Computed values

According to DD-PBE0 on HSE06 geometries, the F_O–Mg_Hf pair in HfZrO4 (HZO) (Pc, #7) (polar orthorhombic phase, Hf and Zr in alternate (001) planes, charge 0, spin 1/2, on the O site with 1 Hf and 2 Zr at a mean 2.11 Å, about C1 symmetry, nucleus: O with 2 Hf at 2.02 to 2.21 Å and 1 Zr at 2.17 Å, 2.6 Å from the atom with the most spin) (remark: this charge is never the stable one) has an a_iso(¹⁷O) of -13.1 MHz, an electron–nuclear dipolar coupling constant T for ¹⁷O (A∥ = A_iso + 2T) of -13.2 MHz, a ¹⁷O quadrupole coupling constant of 1.77 MHz and a spin density integrated over the atom's Voronoi cell of 0.076 electrons. At the PBEsol on HSE06 geometries level, the S_O–Sn_Hf pair in monoclinic hafnia (P21/c, #14) (charge -1, spin 1/2, on the O site with 3 Hf at a mean 2.08 Å, about C1 symmetry, nucleus: O with 3 Hf at 2.14 to 2.22 Å, 1 Sn at 2.20 Å and 1 O at 2.46 Å, 2.2 Å from the atom with the most spin) (remark: this charge is never the stable one) shows an a_iso(¹⁷O) of -106 MHz, an electron–nuclear dipolar coupling constant T for ¹⁷O (A∥ = A_iso + 2T) of -11.4 MHz, a ¹⁷O quadrupole coupling constant of -1.25 MHz and a spin density integrated over the atom's Voronoi cell of 0.091 electrons.